{"formula": "SrRuGe3", "sg": "P63/mmc", "case": "(10-10) surface, 10.6 Å film", "xc": "DFT-PBEsol", "work function [eV]": 3.65}
{"formula": "PdCo5Fe", "sg": "#160", "case": "(11-20) facet, 3.8 Å film", "xc": "DFT-PBEsol", "work function [eV]": 4.50}
{"formula": "Au5Ta", "sg": "#12", "case": "(100) facet, 11.9 Å film", "xc": "DFT-PBEsol", "work function [eV]": 4.66}
{"formula": "Zn5La4Ca", "sg": "#123", "case": "(110) facet, 7.8 Å film", "xc": "vdW-DF2", "work function [eV]": 3.48}
{"formula": "Al4Ag", "sg": "#139", "case": "(101) facet, 11.4 Å film", "xc": "DFT (LDA)", "work function [eV]": 4.16}
{"formula": "ScFeSi", "sg": "I4/mmm", "case": "(100) surface, 5.8 Å film", "xc": "DFT-PBEsol", "work function [eV]": 4.26}
{"formula": "Sn", "case": "(110) film, about 8 Å thick, with Bi for the outermost Sn", "xc": "DFT-r2SCAN", "work function [eV]": 4.04}
{"formula": "Ca4Sr8Ba", "case": "(100)-oriented slab, about 7 Å thick (on the ordered crystal's own axes), with Na for the outermost Ca", "xc": "DFT-r2SCAN", "work function [eV]": 2.56}
{"formula": "gallium(II) oxide (GaO)", "sg": "#92", "case": "(001) facet, 11.2 Å film", "xc": "DFT-r2SCAN", "work function [eV]": 5.39}
{"formula": "Zn3NiPt", "sg": "#15", "case": "(001) facet, 6.4 Å film", "xc": "DFT-PBEsol", "work function [eV]": 4.87}
{"formula": "InCuCoSc", "sg": "#216", "case": "(110) facet, 8.8 Å film", "xc": "DFT-r2SCAN", "remark": "doubtful", "work function [eV]": 4.01}
{"formula": "HgYb", "sg": "#221", "case": "(110) facet, 10.4 Å film", "xc": "DFT-HSE06", "work function [eV]": 3.26}
{"formula": "Y4HfN5", "sg": "I4/m", "case": "(110) surface, 10.7 Å film", "xc": "HSE12s", "work function [eV]": 1.88}
{"formula": "PdMoHf2", "sg": "#123", "case": "(110) facet, 7.0 Å film", "xc": "HISS", "work function [eV]": 4.10}
{"formula": "Sc3CoCu2", "sg": "P4/mmm", "case": "(101) surface, 9.0 Å film", "xc": "DFT-HSE06", "remark": "doubtful", "work function [eV]": 3.43}
{"formula": "hafnium monoboride (HfB)", "sg": "#63", "case": "(001) facet, 11.2 Å film", "xc": "optB86b-vdW", "work function [eV]": 3.49}
{"formula": "InCuPd2", "sg": "#156", "case": "(11-20) facet, 5.8 Å film", "xc": "DFT-PBEsol", "work function [eV]": 4.46}
{"formula": "Si4C", "sg": "I41/amd", "case": "(101) surface, 10.4 Å film", "xc": "r2SCAN+D3(BJ)-ATM", "work function [eV]": 5.15}
{"formula": "Ni3V", "sg": "#194", "case": "(0001) facet, 8.2 Å film", "xc": "DFT-HSE06", "work function [eV]": 4.82}
{"formula": "Al5Ag4", "sg": "#2", "case": "(100) facet, 8.1 Å film", "xc": "HSE12", "work function [eV]": 4.09}
{"formula": "Zr3O", "case": "(11-20) film, about 11 Å thick, with Sn for the outermost Zr", "xc": "DFT-r2SCAN", "work function [eV]": 4.65}
{"formula": "Zn3Ir2Ti3", "sg": "#189", "case": "(10-10) facet, 12.0 Å film", "xc": "rev-vdW-DF2", "work function [eV]": 4.33}
{"formula": "SrNiSi2", "sg": "R-3m", "case": "(10-10) surface, 4.5 Å film", "xc": "DFT-r2SCAN", "work function [eV]": 3.33}
{"formula": "WTa2C3", "sg": "#139", "case": "(110) facet, 8.8 Å film", "xc": "DFT-r2SCAN", "work function [eV]": 3.77}
{"formula": "Nb5Te", "sg": "#65", "case": "(010) facet, 20.6 Å film", "xc": "TASK", "work function [eV]": 4.47}
{"formula": "GaPtNb6", "sg": "#139", "case": "(100) facet, 11.9 Å film", "xc": "HSE12s", "work function [eV]": 4.64}
{"formula": "RhPt3", "sg": "Pm-3m", "case": "(111) surface, 6.7 Å film", "xc": "r2SCAN+SOC", "work function [eV]": 5.61}
{"formula": "V5Sb4", "sg": "#87", "case": "(110) facet, 6.9 Å film", "xc": "DFT-PBEsol", "work function [eV]": 4.39}
{"formula": "Mo3W", "sg": "#225", "case": "(110) facet, 8.9 Å film", "xc": "DFT-r2SCAN", "work function [eV]": 4.67}
{"formula": "Cu7Ni2", "sg": "#162", "case": "(10-10) facet, 15.0 Å film", "xc": "DFT (LDA)", "work function [eV]": 4.74}
{"formula": "NbTa2VC4", "sg": "#166", "case": "(11-20) facet, 6.2 Å film", "xc": "DFT-r2SCAN", "work function [eV]": 4.10}
{"formula": "tungsten hemiboride (W2B)", "sg": "#140", "case": "(101) facet, 5.4 Å film", "xc": "DFT-r2SCAN", "work function [eV]": 4.24}